rMS-RPBEl run on LaCuSn₃ (#107) finished: E_form = -0.41 eV atom⁻¹
vdW-DF-cx run on Y₃Au₂In (#123) finished: E_form = -0.78 eV atom⁻¹
rVV10 run on NbO₂At (#63) finished: E_form = -2.14 eV atom⁻¹
PET-OMAD-S (machine-learned potential) run on Hf₂PdTe₆ (#148) finished: E_form = -0.57 eV atom⁻¹
vdW-DF3-opt2 run on ScLa₂ (#139) finished: E_form = 0.07 eV atom⁻¹
HSE06+D3(BJ) run on Mg₂Ga₂Se₃Te₂ (#164) (remark: doubtful: it includes the strain energy of another functional's geometry) finished: E_form = -0.91 eV atom⁻¹
r2SCAN run on BaAg₂GaS₄ (#121) finished: E_form = -1.00 eV atom⁻¹
r2SCAN run on MgSc₂SiN₄ (#121) finished: E_form = -1.52 eV atom⁻¹
LDA run on BaMgAl₂Si (#44) (remark: doubtful: it includes the strain energy of another functional's geometry) finished: E_form = -0.29 eV atom⁻¹
PET-OMAD-S+D3(BJ) (machine-learned potential) run on Rb₂AuAs (#63) finished: E_form = -0.45 eV atom⁻¹
r2SCAN+rVV10 run on MoAlGe (#153) finished: E_form = -0.28 eV atom⁻¹
OFR2 run on Ba₂HfSe₄ (#139) finished: E_form = -1.90 eV atom⁻¹
r2SCAN+rVV10 run on TaRuCoCu (#216) finished: E_form = -0.03 eV atom⁻¹
BLYP run on InNiSn (#216) finished: E_form = 0.05 eV atom⁻¹
r2SCAN+D3(BJ)-ATM run on MgZnGeSe₄ (#82) (remark: doubtful: it includes the strain energy of another functional's geometry) finished: E_form = -0.77 eV atom⁻¹
PBEsol run on ordered Y₃ZnAl₀.₅In₁.₅ (#107) finished: E_form = -0.48 eV atom⁻¹
PET-OMat-S (machine-learned potential) run on NiAuIn₂ (#164) finished: E_form = -0.18 eV atom⁻¹
PET-OMAD-S (machine-learned potential) run on Ta₃Au (#65) finished: E_form = -0.06 eV atom⁻¹
PET-OMat-S (machine-learned potential) run on LaIn₂HgSi (#107) finished: E_form = -0.24 eV atom⁻¹
HSE06 run on K2CsOI (P4/mmm) finished: E_form = -1.27 eV atom⁻¹
r2SCAN run on SrMgPt₂Si₂ (#164) finished: E_form = -0.91 eV atom⁻¹
r2SCAN+D3(BJ)-ATM run on Ba₃SrAsBiO (#44) finished: E_form = -1.79 eV atom⁻¹
r2SCAN run on La₂SbTe (#166) finished: E_form = -1.73 eV atom⁻¹
PBEsol run on Hf₂InC (hafnium indium carbide) (#160) finished: E_form = -0.75 eV atom⁻¹
HSE06 run on Zr3VN2 (Amm2) (remark: doubtful: it includes the strain energy of another functional's geometry) finished: E_form = -1.17 eV atom⁻¹
r2SCAN+SOC run on Sc3As2Se (Immm) finished: E_form = -1.75 eV atom⁻¹
RPA@r2SCAN run on CaAg₂Sn₃ (#191) (remark: doubtful: it includes the strain energy of another functional's geometry) finished: E_form = -0.08 eV atom⁻¹
PET-MAD-S 1.6 (machine-learned potential) run on Cs₂ZnI₃Cl (#71) finished: E_form = -1.52 eV atom⁻¹
PET-MAD-S 1.6 (machine-learned potential) run on RhAgCu₄ (#216) finished: E_form = 0.09 eV atom⁻¹
HSE06 run on Zn₆S₂Te₃Se (#1) finished: E_form = -0.73 eV atom⁻¹
LDA run on ordered ZrPtGe₀.₅Sn₀.₅ (#160) (remark: doubtful: it includes the strain energy of another functional's geometry) finished: E_form = -1.03 eV atom⁻¹
SevenNet-l3i5 (machine-learned potential) run on Ta7Cr (Cmmm) finished: E_form = 0.04 eV atom⁻¹